Simulation summary

compound & symmetry & method & average electron effective mass [m_0] \\
\hline
Ga3AlPAs3 & No. 156 & PBEsol+SOC & 0.12 \\